Calculated properties

HSE run on NiRu₄Hf₅ in P4/mmm, tetragonal, (110) surface, d_slab = 6.8 Å (remark: doubtful) finished: average DOS within approximately ±0.2 eV of the Fermi level = 0.436 states/eV per atom
r2SCAN+D3(BJ) run on As4Se3SBr4 in Cm finished: electron effective mass m* = 0.47 m_e
HSE run on SnAu₃Sb₂ in I4/mmm, tetragonal, point defect Sb(Au) (q = 0) (next to 5 Sb and 1 Sn), 30 atoms per supercell, pure elements as reference (remark: doubtful: it includes the strain energy of another functional's geometry) finished: defect formation enthalpy ΔH_f = 0.17 eV
r2SCAN+SOC run on Pt₄LaCa in F4̄3m, cubic, point defect V(Pt) (q = 0), 24 atoms per supercell, pure elements as reference finished: defect formation enthalpy ΔH_f = 2.49 eV
PET-OMat-S (machine-learned potential) run on ZnTi in P4/mmm, tetragonal, point defect Hf(Ti), substituted fraction x = 1/16 finished: ΔE_sub = 0.19 eV
HSE run on LiNbO₂ (lithium niobite) in P6₃/mmc, hexagonal, point defect Ag(Nb), substituted fraction x = 1/8 finished: theoretical gap between the highest occupied and lowest unoccupied levels = 0.552 eV, net spin magnetization integrated over the cell = 2 μ_B, largest atomic spin magnetic moment = 0.278 μ_B
r²SCAN run on CuPtLa₂Mg₄ in Amm2, orthorhombic, point defect Mn(Cu), substituted fraction x = 1/4 finished: average DOS within approximately ±0.4 eV of the Fermi level = 0.576 states/eV per atom
CHGNet 0.3.0 (machine-learned potential) run on V₂BaF₆ in P3̄1m, trigonal, (112̄0) surface, d_slab = 5.5 Å (remark: not the ground state) finished: surface energy per unit area = 0.44 J m⁻²
r2SCAN+D3(BJ) run on Mo₄Sc₄B₅C in P1, triclinic (remark: doubtful: it includes the strain energy of another functional's geometry) finished: formation energy = -0.31 eV per atom
optB88-vdW run on Bi₂CuCs₅ in R3̄m, rhombohedral, point defect Bi(Cu) (q = 0), 32 atoms per supercell, pure elements as reference (remark: doubtful: it includes the strain energy of another functional's geometry) finished: defect formation enthalpy ΔH_f = -0.01 eV
r²SCAN run on MnMgF₄ in C2/c, monoclinic, (001) surface, d_slab = 7.3 Å finished: magnetic moment = 0.83 Bohr magnetons per atom
GGA-PBEsol run on Cu₂Au₅Mn in Pbam, orthorhombic, point defect Au(Cu) (q = 0), calculated in a cell of 32 atoms finished: average DOS within approximately ±0.4 eV of the Fermi level = 0.361 states/eV per atom, spin polarisation in the vicinity of the Fermi level = -22.03 %, net spin magnetization integrated over the cell = 16.44 μ_B, largest atomic spin magnetic moment = 3.920 μ_B
HSE12 run on Ag₃Pt₂ in I4/mmm, tetragonal, (101) surface, d_slab = 11.0 Å finished: average DOS within approximately ±0.2 eV of the Fermi level = 0.239 states/eV per atom
rVV10 run on P2S3 in Pmn21, sheet, 4 layers finished: ionization energy = 6.13 eV
r²SCAN run on BaCu2O3 in P2/m finished: volume per atom = 14.9 Å^3/atom
WC run on SnRh₂Cr in P4/mmm, tetragonal finished: average DOS within approximately ±0.4 eV of the Fermi level = 0.711 states/eV per atom, spin polarisation in the vicinity of the Fermi level = 55.82 %, largest atomic spin magnetic moment = 3.121 μ_B
GGA-PBEsol run on TlSnCl₃ (thallium tin trichloride) in R3c, rhombohedral, point defect In(Sn), substituted fraction x = 1/6 (remark: doubtful: the moment doesn't fit the electron count, so bands are partly filled on this k-mesh) finished: net spin magnetization integrated over the cell = 0.556 μ_B, largest atomic spin magnetic moment = 0.165 μ_B
r2SCAN+SOC run on YPdSn in P31m, neutral Sn-on-Pd antisite (next to 3 Sn and 6 Y), 27-atom cell finished: average DOS within approximately ±0.4 eV of the Fermi level = 0.377 states/eV per atom
GGA-PBEsol run on Sn₁₁Ba₄Ge in Imm2, orthorhombic finished: average DOS within approximately ±0.4 eV of the Fermi level = 0.466 states/eV per atom, Hill shear modulus = 25.90 GPa, Hill-averaged Young's modulus = 64.33 GPa, maximum zone-centre vibrational frequency of the computational cell = 161.5 cm-1, E_mix (ref. BaGe₃ and BaSn₃, both I4/mmm) = 5.232 meV per atom, Voigt-Reuss-Hill Poisson ratio ν_VRH = 0.242
GGA-PBEsol run on Ga₈Pd₄Y in C2/m, monoclinic finished: average DOS within approximately ±0.4 eV of the Fermi level = 0.322 states/eV per atom
HSE run on TiHfSi₄ in Pmma, orthorhombic, (100) surface, d_slab = 9.0 Å finished: average DOS within approximately ±0.2 eV of the Fermi level = 0.288 states/eV per atom
r²SCAN run on Mg₃SrC₈ in Cm, monoclinic finished: volume per atom = 13.9 Å^3/atom
RS-DDH run on ZnCdMg₆S₈ in P4/mmm, tetragonal, point defect V(Mg) (q = 0) (site 2 of 3), calculated in a cell of 32 atoms (remark: doubtful: the moment doesn't fit the electron count, so bands are partly filled on this k-mesh) finished: theoretical maximum gap around the Fermi energy = 0.895 eV, theoretical gap between the highest occupied and lowest unoccupied levels = 0.000 eV, net spin magnetization integrated over the cell = 1.003 μ_B, largest atomic spin magnetic moment = 0.098 μ_B
GGA-PBEsol run on PbHfO3 in P-1, F substituting for O (next to 3 Hf), 1 in 18 (remark: doubtful: it relaxed to a cell whose proportions differ from the given one's by over 8%) finished: ΔE_sub = 0.88 eV
r²SCAN run on In₇ScN₈ in C2/m, monoclinic, point defect V(N) (q = 0) (site 1 of 4), calculated in a cell of 32 atoms finished: average outward breathing displacement of the defect's nearest neighbours = 0.008 angstrom, maximum atomic displacement in the host lattice = 0.157 angstrom
r²SCAN run on GaIn₇As₅Sb₃ in R3m, rhombohedral finished: unit-cell parameter a = 4.401 angstrom, length of lattice vector c = 86.39 angstrom
GGA-PBEsol run on Ba2SnBi2 in Immm finished: average DOS within approximately ±0.2 eV of the Fermi level = 0.517 states/eV per atom, Hill shear modulus = 16.41 GPa, Hill-averaged Young's modulus = 42.70 GPa, Voigt-Reuss-Hill Poisson ratio ν_VRH = 0.301, longitudinal wave velocity of the polycrystalline aggregate = 2.800 km s⁻¹, isotropic aggregate V_S = 1.495 km s⁻¹
optB88-vdW run on Zn₂MgO₃ in P3̄m1, trigonal, (112̄0) surface, d_slab = 4.5 Å (remark: doubtful: it includes the strain energy of another functional's geometry) finished: surface energy per unit area = 2.24 J m⁻²
r²SCAN run on Ti2NiZn5 in I4/mmm, (100) surface, 7.7 Å film (remark: doubtful) finished: magnetic moment = 0.31 Bohr magnetons per atom
SOGGA run on WP2 in C2/m, (010) surface, 7.9 Å film finished: average DOS within approximately ±0.2 eV of the Fermi level = 0.536 states/eV per atom
GGA-PBEsol run on Zr2Sn in Pnma, neutral Sn-on-Zr antisite (site 2 of 2), 24-atom cell, Zr-rich finished: defect formation enthalpy ΔH_f = 2.16 eV
MS-PBEl run on Sc3AgIn2 in P-3m1, Au substituting for Ag, 1 in 6 finished: average DOS within approximately ±0.4 eV of the Fermi level = 0.736 states/eV per atom